Calculated properties

Ga1 In1 O4 Zn1 (P2/m), lithium–zinc complex (Li_{Zn}–Zn_{Ga}), Ga and Zn ordered in rows, charge +1, spin 3/2, about C1 symmetry, nucleus: O with 1 Ga at 1.92 Å, 1 Li at 2.00 Å and 1 Zn at 2.05 Å, 3.34 Å from the atom with the most spin; DD-PBE0 on HSE06 geometries; isotropic ¹⁷O hyperfine coupling a -16.6 MHz; axial ¹⁷O hyperfine coupling b (A∥ = a + 2b) -41.8 MHz; quadrupole coupling eQVzz/h of ¹⁷O -13.4 MHz; net spin on the atom (in its Voronoi cell) 0.827 electrons
the fourth transition state in the aqueous cleavage of the Si-Si bond of SiF3-Si(SiH3)(GeH3)2 (a cluster model of SiGe) by HF2⁻, 3 further explicit waters, etchant at 1 mol/L, associative path; at this point: Si-O forms and H transfer; ωB97M-V/SMD//B3LYP-D4; intrinsic atomic orbital charge on the central Si 2.09 e; intrinsic atomic orbital charge on the leaving Si -0.42 e; Si-O Wiberg bond order (forming bond) 0.04
β-Si3N4(10-10) with 4.5 NH2 and 4.5 NH per nm², Cl atom (bonded to Al; accepting an H bond from N; one of 3 alike) of intact adsorbed AlCl3, coverage 0.76 per nm²; r²SCAN ΔSCF on r²SCAN+rVV10 geometries (remark: not checked against measurements); core-level Cl 2p3/2 binding-energy shift (relative to Cl bonded to Al in gaseous AlCl3) -3.96 eV; initial-state part of the Cl 2p3/2 shift (relative to Cl bonded to Al in gaseous AlCl3) -2.61 eV; final-state (screening) part of the Cl 2p3/2 shift (relative to Cl bonded to Al in gaseous AlCl3) -1.35 eV
cubic La2O3 (Ia-3), Pt on La's site, on the 24d site with 6 O neighbours at a mean 2.45 Å, with the pure elements as reservoirs; DFT-HSE06 (remark: a hybrid suits this metal reservoir poorly; not checked against measurements); formation energy with Fermi level at valence band top (charge -1) 11.24 eV; formation energy with Fermi level at valence band top (charge -3) 17.23 eV
amorphous ternary oxide containing gallium and zinc in a mole ratio of 2 to 1, Ga atom (bonded to 4 O; 3.18 Å from the defect) at interstitial H (charge -1; as H on metal; nearest metals Ga at 1.6 Å, Zn at 1.8 Å, Ga at 2.9 Å, Ga at 3.2 Å and Zn at 3.2 Å); DFT-r2SCAN (remark: such values missed their lab check; a learned potential made the glass; usually not the lowest form at this charge); quadrupole coupling C_Q of ⁷¹Ga 11.7 MHz; field-gradient asymmetry η 0.16
wurtzite AlN (P63mc), S on N's site next to Zr on Al's site, charge -1, spin 1/2, about C1 symmetry, nucleus: Al with 3 N at 1.85 to 1.87 Å and 1 S at 2.18 Å, 3.76 Å from the atom with the most spin; r²SCAN on HSE06 geometries (remark: the ground state is unsure); quadrupole coupling eQVzz/h of ²⁷Al 8.04 MHz; net spin on the atom (in its Voronoi cell) 0.018 electrons
the reaction RuCp2* → Ru(Cp)* + (Cp)* on Al-terminated RuAl(100) precovered with 14.9 Al per nm², 1.61 nm² cell; harmonic transition-state theory on RPBE//rev-vdW-DF2 (remark: the layer is metastable; DFT didn't follow the whole path; may be too fast, as any rise to the separated fragments isn't counted); log10 of the reaction probability per collision from the gas (300 °C) -8.3
baddeleyite-type HfO2, carbon–strontium complex (C_{O}–Sr_{Hf}), charge -1, spin 1/2, on the O site with 3 Hf at a mean 2.08 Å, about C1 symmetry, nucleus: Hf with 7 O at 2.05 to 2.21 Å, 3.04 Å from the atom with the most spin; DFT-HSE06 (remark: the isotropic part lacks core polarization); isotropic ¹⁷⁷Hf hyperfine coupling a 8.37 MHz; axial ¹⁷⁷Hf hyperfine coupling b (A∥ = a + 2b) 0.87 MHz
Ga1 P1, oxygen–hydrogen complex (O_{P}–H_{i}), q = +2, point group Cs; DFT-r2SCAN; bond length O-H (at the defect, 64-site cell, one k-point) 0.973 Å; net spin moment 0 μB
Si-Si bond oxidation in an aqueous medium with HO2⁻ as the oxidant (silicon represented by a SiH2(SiH3)-SiH3 cluster), no extra waters treated explicitly, 1 molar etchant, oxidation in multiple steps; r²SCAN-D4/SMD//B3LYP-D4 (remark: this method missed its lab check; the change with temperature is unreliable; with so few waters the barrier may be far off); log10 of the Eyring rate per bond in s⁻¹ (80 °C, 1 mol/L of etchant) 7.6
polar orthorhombic (Pca21) Hf0.5Zr0.5O2 with Ca on 3.12% of the cation sites and W on 3.12% of the cation sites, stress-free, one quasi-random Hf15Zr15CaWO64 cell, uniform polarization reversal with the polar and spacer layers swapping roles; HSE06 on r²SCAN+rVV10 geometries; computed band gap (at the transition state) 4.20 eV
monoclinic ZrO2 (P2_1/c), gold at the zirconium position, charge 0, spin 1/2, about C1 symmetry, nucleus: O with 1 Au at 1.98 Å and 2 Zr at 2.11 to 2.16 Å, 2.78 Å from the atom with the most spin; DFT-HSE06 (remark: this charge is never the stable one); net p spin on the atom (in its PAW sphere) 0.016 electrons
SiO2(101) surface (α-cristobalite) bearing 4.9 OH/nm² as single silanols, reaction O-Ru(EtCp)* + O3 → O-Ru(EtCpO3)* (oxidant's insertion; following O-H* + Ru(EtCp)(dmpd) → O-Ru(EtCp)* + Hdmpd; the grafted Ru is bonded to one O and one OH of the surface; dmpd = 2,4-dimethylpentadienyl), surface cell area 1.63 nm²; RPBE//r²SCAN+rVV10 (remark: not checked against measurements; a spin crossing wasn't calculated; its electronic state is in doubt; one determinant describes ozone poorly; the surface has already gained unpaired spins); activation barrier (largest rise from a minimum to a saddle) 0.98 eV
product complex of the gas-phase ligand exchange Co(acac)2 + SiH2I2 → Co(acac)I + SiH2IOC(CH3)(CHC(CH3)(O)), quartet; acac: acetylacetonate; PW6B95-D3(BJ)//ωB97X-D3(BJ) (remark: not checked against measurements); enthalpy at 298 K relative to the separated reactants -90.2 kJ/mol
Mg at the Σ11 (113) symmetric tilt boundary about [1-10] in fcc Rh, occupying Rh lattice sites, 2.78 solutes per nm²; DFT-r2SCAN; shortest Mg-Rh distance 2.70 Å; Bader charge of the Mg solute 1.61 e; expansion normal to the boundary, relative to the clean one 0.03 Å
reaction NiCp2* → Ni(Cp)* + (Cp)* on Ni/Si-terminated NiSi(111) precovered with 2.6 H per nm², 1.54 nm² surface supercell; harmonic transition-state theory on RPBE//rev-vdW-DF2 (remark: any barrier to entering the layer is left out; DFT didn't follow the whole path; may be too fast, as any rise to the separated fragments isn't counted); log10 of the reaction probability per collision from the gas (300 °C, if the layer doesn't block it) -16.7
HfO2, tetragonal, S.G. P42/nmc, cation sites 3.12% Sr and 6.25% Ta, fully relaxed Hf29Ta2SrO64 supercell, one special quasi-random structure; DFT-PBEsol (remark: the same calculation in r2SCAN+rVV10 missed its lab check; the tetragonal cell is distorted, and is tetragonal only on average); energy relative to the polar Pca21 phase 44.6 meV per formula unit
gas-phase adduct of Sc(OH)2Br with H2O preceding protonolysis to Sc(OH)3 and HBr, total electron spin 0; ωB97X-D3(BJ); entropy at 298 K and 1 bar relative to the separated reactants -126.9 J/(mol K); total Hirshfeld charge on the first reactant's atoms -0.23 e
first transition state in the aqueous cleavage of the Si-O bond of Si(OH)2-O in the ring Si(OH)2O(SiH2O) (a cluster model of strained SiO2) by H2F3⁻, 3 further explicit waters, etchant at 1 mol/L, associative path; at this point: Si-F forms; B3LYP-D4/C-PCM; Si-O distance (bond to the leaving group) 1.714 Å; magnitude of the imaginary frequency 176 cm-1; Si-F distance (forming bond) 2.410 Å; angle between the forming bond and the bond to the leaving group 165 degrees
the reaction CCHCHCHCHC* → CCHCHCHCC* + H* on Ir(100); harmonic transition-state theory on optB88-vdW//rev-vdW-DF2 (remark: the same calculation in rev-vdW-DF2 missed its lab check on barriers); log10 of the forward rate constant in s⁻¹ (200 °C) 8.5; log10 of the forward rate constant in s⁻¹ (300 °C) 9.3; log10 of the forward rate constant in s⁻¹ (400 °C) 9.9; log10 of the backward rate constant in s⁻¹ (300 °C, per site at unit coverages) 5.5
the aqueous cleavage of the Si-O bond of Si(OH)F2-OSiH3 (a cluster model of SiO2) by H3PO4, no further explicit waters, etchant at 1 mol/L, associative path; PBE0-D3(BJ)/SMD//B3LYP-D4 (remark: this method missed its lab check); Gibbs energy of the product complex relative to the separated reactants (25 °C) 31.7 kJ/mol
SiGe (F-43m) with 6.25% of the Ge atoms replaced by Cd (1.5×10²¹ cm⁻³), non-SOC calculation, ordered alloy host at its undoped r2SCAN lattice constants, periodic neutral impurity array; TASK on r²SCAN geometries (remark: the same calculation in HSE06 missed its lab check); computed change in the band gap on doping (between the host-like band edges) -0.377 eV
MgZnO2 (Pmc21) with W on 12.5% of the Zn sites (2.6×10²¹ cm⁻³), ordered alloy, periodic array of neutral dopants, at the undoped r2SCAN lattice, site symmetry m, no spin-orbit coupling; TASK on r²SCAN geometries (remark: not checked against measurements; the host is distorted throughout the cell; another form is close in energy, and other methods may prefer it; the valence band edge is ill-defined); shift on doping of the lowest level into which the valence band edge splits (majority spin) -0.537 eV; spectral weight of the lowest level into which the valence band edge splits (majority spin) 12 %; shift on doping of the second-lowest level into which the valence band edge splits (majority spin) -0.075 eV; spectral weight of the second-lowest level into which the valence band edge splits (majority spin) 41 %
amorphous ternary oxide containing gallium and zinc in a mole ratio of 1 to 2, Zn atom (bonded to 4 O; 3.58 Å from the defect) at an O vacancy holding one H (charge +1; as H on metal; the missing O was bonded to 1 Ga and 2 Zn; nearest metals Ga at 1.8 Å, Zn at 1.9 Å, Zn at 2.4 Å, Zn at 3.3 Å and Zn at 3.4 Å); DFT-r2SCAN (remark: such values missed their lab check; a learned potential made the glass); quadrupole coupling C_Q of ⁶⁷Zn -24.1 MHz; field-gradient asymmetry η 0.63
perovskite (CaTiO3)_8 containing 1 substitutional Pb at Ca positions, stress-free, space group Pm; DFT (LDA) (remark: not checked against measurements); computed band gap 1.70 eV
fourth transition state in the aqueous cleavage of the Si-O bond of SiF3-OHf(OH)3 (a cluster model of a silicate of Hf) by HF2⁻, 3 further explicit waters, etchant at 1 mol/L, associative path; at this point: Si-O breaks; B3LYP-D4/C-PCM; Si-O distance (bond to the leaving group) 3.172 Å; magnitude of the imaginary frequency 84 cm-1
hydroxylated α-Al2O3(0001) with 15.3 bridging OH per nm², reaction O-H* + B(OEt)3 → O-B(OEt)2* + EtOH (first ligand exchange), 1.37 nm² surface cell; r²SCAN+rVV10 (remark: charges from the smooth valence density); Bader charge of the reacting B atom at the transition state 2.41 e
tetragonal MgF2, erbium at the magnesium position; DD-RSH-CAM; distance from the Er atom to its nearest neighbour, F (charge +1) 2.14 Å; displacement of the Er atom from the lattice site (charge +1) 0.01 Å; distance from the Er atom to its nearest neighbour, F (charge 0) 2.18 Å; displacement of the Er atom from the lattice site (charge 0) 0.01 Å; distance from the Er atom to its nearest neighbour, F (charge -1) 2.16 Å; displacement of the Er atom from the lattice site (charge -1) 0.40 Å
Al2 Au1 (Fm-3m); PBEsol on rescaled r²SCAN geometries (remark: not checked against measurements); bulk ballistic conductance per area at 300 K (along [001]) 0.742 ×10¹⁵ S/m²
amorphous-phase Ga2O3, O atom (bonded to 3 Ga at 1.81 to 1.95 Å), melt-quench model no. 6, without defects; r²SCAN with semicore states (remark: such values missed their lab check; a learned potential made the glass); quadrupole coupling C_Q of ¹⁷O 4.24 MHz
O4 Si1 Zr1 (I4_1/amd), phosphorus–yttrium complex (P_{Si}–Y_{Zr}), charge +1, spin 1/2, about Cs symmetry, nucleus: P with 4 O at 1.53 to 1.54 Å, part of the defect, 5.29 Å from the atom with the most spin; r²SCAN on HSE06 geometries; net spin on the atom (in its Voronoi cell) 0.000 electrons
cubic In2O3, nitrogen–titanium complex (N_{O}–Ti_{In}), charge +1, spin 1/2, on the In site with 6 O at a mean 2.19 Å, about C1 symmetry, nucleus: In with 5 O at 2.09 to 2.20 Å and 1 N at 2.50 Å, 2.5 Å from the atom with the most spin; r²SCAN on HSE06 geometries (remark: this charge is never the stable one; the isotropic part lacks core polarization); isotropic ¹¹⁵In hyperfine coupling a -221 MHz; axial ¹¹⁵In hyperfine coupling b (A∥ = a + 2b) 9.67 MHz